Calculated properties

formula; space group; system; theory; remark; result
Pd2Al; Pnma; r2SCAN structure, axes b < a < c; r²SCAN+SOC + Boltzmann transport with a constant relaxation time; "the same calculation in r2SCAN missed its lab check on Hall coefficients for a constant mean free path; the mean Hall coefficient's sign depends on the scattering that is assumed"; "low-field ordinary Hall constant at 295 K for a field applied along the a direction (positive if hole-like) 1.88 ×10⁻¹⁰ m³/C; ordinary R_H at 295 K (H ∥ b, low-field limit, negative if electron-like) -0.155 ×10⁻¹⁰ m³/C; ordinary Hall coefficient R_0 in the low-field limit (T = 295 K, H ∥ c, negative for electrons) 2.18 ×10⁻¹⁰ m³/C; direction-averaged ordinary low-field Hall coefficient R_H at 295 K (negative for electrons) 1.30 ×10⁻¹⁰ m³/C"
BaCu2As2; I4/mmm; r2SCAN structure; r²SCAN+SOC + Boltzmann transport with a constant relaxation time; the same calculation in r2SCAN missed its lab check on Hall coefficients for a constant mean free path; "low-field ordinary Hall constant at 295 K for a field applied along the a direction (positive if hole-like) 2.94 ×10⁻¹⁰ m³/C; ordinary Hall coefficient R_0 in the low-field limit (T = 295 K, H ∥ c, negative for electrons) 0.925 ×10⁻¹⁰ m³/C; direction-averaged ordinary low-field Hall coefficient R_H at 295 K (negative for electrons) 2.27 ×10⁻¹⁰ m³/C"
Li4La3Ge4; Immm; r2SCAN structure, axes a < b < c; PBEsol + Boltzmann transport with a constant relaxation time; "the same calculation in r2SCAN missed its lab check on Hall coefficients for a constant mean free path; so anisotropic that a polycrystal's value can lie far from the mean"; "low-field ordinary Hall constant at 295 K for a field applied along the a direction (positive if hole-like) -2.74 ×10⁻¹⁰ m³/C; ordinary R_H at 295 K (H ∥ b, low-field limit, negative if electron-like) 4.20 ×10⁻¹⁰ m³/C; ordinary Hall coefficient R_0 in the low-field limit (T = 295 K, H ∥ c, negative for electrons) 11.7 ×10⁻¹⁰ m³/C; direction-averaged ordinary low-field Hall coefficient R_H at 295 K (negative for electrons) 4.39 ×10⁻¹⁰ m³/C"
MnP-type tungsten phosphide; Pnma; r2SCAN structure, axes b < a < c; r²SCAN + Boltzmann transport with a constant relaxation time; "this method missed its lab check on Hall coefficients for a constant mean free path; so anisotropic that a polycrystal's value can lie far from the mean"; "low-field ordinary Hall constant at 295 K for a field applied along the a direction (positive if hole-like) -0.816 ×10⁻¹⁰ m³/C; ordinary R_H at 295 K (H ∥ b, low-field limit, negative if electron-like) -5.35 ×10⁻¹⁰ m³/C; ordinary Hall coefficient R_0 in the low-field limit (T = 295 K, H ∥ c, negative for electrons) 2.78 ×10⁻¹⁰ m³/C; direction-averaged ordinary low-field Hall coefficient R_H at 295 K (negative for electrons) -1.13 ×10⁻¹⁰ m³/C"
BaNi2Ge2; I4/mmm; r2SCAN structure; r²SCAN+SOC + Boltzmann transport with a constant relaxation time; "the same calculation in r2SCAN missed its lab check on Hall coefficients for a constant mean free path; so anisotropic that a polycrystal's value can lie far from the mean"; "low-field ordinary Hall constant at 295 K for a field applied along the a direction (positive if hole-like) 1.76 ×10⁻¹⁰ m³/C; ordinary Hall coefficient R_0 in the low-field limit (T = 295 K, H ∥ c, negative for electrons) 0.819 ×10⁻¹⁰ m³/C; direction-averaged ordinary low-field Hall coefficient R_H at 295 K (negative for electrons) 1.45 ×10⁻¹⁰ m³/C"
W2B (ditungsten boride); I4/mcm; r2SCAN structure; LAK + Boltzmann transport with a constant relaxation time; "the same calculation in r2SCAN missed its lab check on Hall coefficients for a constant mean free path; the lattice has imaginary phonons at 295 K in one or more functionals"; "low-field ordinary Hall constant at 295 K for a field applied along the a direction (positive if hole-like) -3.31 ×10⁻¹⁰ m³/C; ordinary Hall coefficient R_0 in the low-field limit (T = 295 K, H ∥ c, negative for electrons) -2.85 ×10⁻¹⁰ m³/C; direction-averaged ordinary low-field Hall coefficient R_H at 295 K (negative for electrons) -3.15 ×10⁻¹⁰ m³/C"
Pd5Pb3; C2/c; r2SCAN structure, axes c < b < a; HSE06 + Boltzmann transport with a constant relaxation time; the same calculation in r2SCAN missed its lab check on Hall coefficients for a constant mean free path; direction-averaged ordinary low-field Hall coefficient R_H at 295 K (negative for electrons) -1.76 ×10⁻¹⁰ m³/C
L12 VRh3; -; r2SCAN structure; r²SCAN+SOC + Boltzmann transport with a constant relaxation time; the same calculation in r2SCAN missed its lab check on Hall coefficients for a constant mean free path; ordinary R_H (295 K, B → 0) 3.07 ×10⁻¹⁰ m³/C
Zr5AgSb3; P63/mcm; r2SCAN structure; r²SCAN+SOC + Boltzmann transport with a constant mean free path; "the same calculation in r2SCAN missed its lab check; so anisotropic that a polycrystal's value can lie far from the mean"; "low-field ordinary Hall constant at 295 K for a field applied along the a direction (positive if hole-like) -2.29 ×10⁻¹⁰ m³/C; ordinary Hall coefficient R_0 in the low-field limit (T = 295 K, H ∥ c, negative for electrons) -28.3 ×10⁻¹⁰ m³/C; direction-averaged ordinary low-field Hall coefficient R_H at 295 K (negative for electrons) -11.0 ×10⁻¹⁰ m³/C"
Sc3P2; Pnma; r2SCAN structure, axes b < a < c; HSE06 + Boltzmann transport with a constant relaxation time; "the same calculation in r2SCAN missed its lab check on Hall coefficients for a constant mean free path; the mean Hall coefficient's sign depends on the scattering that is assumed; so anisotropic that a polycrystal's value can lie far from the mean"; "low-field ordinary Hall constant at 295 K for a field applied along the a direction (positive if hole-like) -0.732 ×10⁻¹⁰ m³/C; ordinary R_H at 295 K (H ∥ b, low-field limit, negative if electron-like) 6.17 ×10⁻¹⁰ m³/C; ordinary Hall coefficient R_0 in the low-field limit (T = 295 K, H ∥ c, negative for electrons) -0.507 ×10⁻¹⁰ m³/C; direction-averaged ordinary low-field Hall coefficient R_H at 295 K (negative for electrons) 1.64 ×10⁻¹⁰ m³/C"
Na2Au; I4/mcm; r2SCAN structure; HSE06 + Boltzmann transport with a constant relaxation time; "the same calculation in r2SCAN missed its lab check on Hall coefficients for a constant mean free path; a component's sign depends on the scattering that is assumed; so anisotropic that a polycrystal's value can lie far from the mean"; "low-field ordinary Hall constant at 295 K for a field applied along the a direction (positive if hole-like) -1.39 ×10⁻¹⁰ m³/C; ordinary Hall coefficient R_0 in the low-field limit (T = 295 K, H ∥ c, negative for electrons) 1.19 ×10⁻¹⁰ m³/C; direction-averaged ordinary low-field Hall coefficient R_H at 295 K (negative for electrons) -0.530 ×10⁻¹⁰ m³/C"
LiB (lithium monoboride); P63/mmc; r2SCAN structure; PBEsol + Boltzmann transport with a constant relaxation time; "the same calculation in r2SCAN missed its lab check on Hall coefficients for a constant mean free path; the lattice has imaginary phonons at 295 K in one or more functionals; the mean Hall coefficient's sign depends on the scattering that is assumed; so anisotropic that a polycrystal's value can lie far from the mean"; "low-field ordinary Hall constant at 295 K for a field applied along the a direction (positive if hole-like) 0.801 ×10⁻¹⁰ m³/C; ordinary Hall coefficient R_0 in the low-field limit (T = 295 K, H ∥ c, negative for electrons) 7.15 ×10⁻¹⁰ m³/C; direction-averaged ordinary low-field Hall coefficient R_H at 295 K (negative for electrons) 2.92 ×10⁻¹⁰ m³/C"
inverse perovskite Ba3PbO; Pm-3m; r2SCAN structure; r²SCAN + Boltzmann transport with a constant relaxation time; "this method missed its lab check on Hall coefficients for a constant mean free path; without dispersion, so weakly bound layers or chains may lie too far apart; its Fermi surface is small, so slight doping could change this greatly; it has a gap, or nearly one, in some functional, so may be no metal; the mean Hall coefficient's sign depends on the scattering that is assumed; may not be converged"; ordinary R_H (295 K, B → 0) 349 ×10⁻¹⁰ m³/C
Pd13Tl9; P-3m1; r2SCAN structure; r²SCAN+SOC + Boltzmann transport with a constant mean free path; "the same calculation in r2SCAN missed its lab check; a component's sign depends on the scattering that is assumed"; "low-field ordinary Hall constant at 295 K for a field applied along the a direction (positive if hole-like) -4.56 ×10⁻¹⁰ m³/C; ordinary Hall coefficient R_0 in the low-field limit (T = 295 K, H ∥ c, negative for electrons) 2.81 ×10⁻¹⁰ m³/C; direction-averaged ordinary low-field Hall coefficient R_H at 295 K (negative for electrons) -2.10 ×10⁻¹⁰ m³/C"
Ca4Rh3H12; Im-3m; r2SCAN structure; HSE06 + Boltzmann transport with a constant relaxation time; "the same calculation in r2SCAN missed its lab check on Hall coefficients for a constant mean free path; the mean Hall coefficient's sign depends on the scattering that is assumed"; ordinary R_H (295 K, B → 0) -0.403 ×10⁻¹⁰ m³/C
NbNiB; Cmcm; r2SCAN structure, axes c < a < b; HSE06 + Boltzmann transport with a constant mean free path; "the same calculation in r2SCAN missed its lab check; the mean Hall coefficient's sign depends on the scattering that is assumed; so anisotropic that a polycrystal's value can lie far from the mean"; "low-field ordinary Hall constant at 295 K for a field applied along the a direction (positive if hole-like) -1.02 ×10⁻¹⁰ m³/C; ordinary R_H at 295 K (H ∥ b, low-field limit, negative if electron-like) 7.62 ×10⁻¹⁰ m³/C; ordinary Hall coefficient R_0 in the low-field limit (T = 295 K, H ∥ c, negative for electrons) 1.08 ×10⁻¹⁰ m³/C; direction-averaged ordinary low-field Hall coefficient R_H at 295 K (negative for electrons) 2.56 ×10⁻¹⁰ m³/C"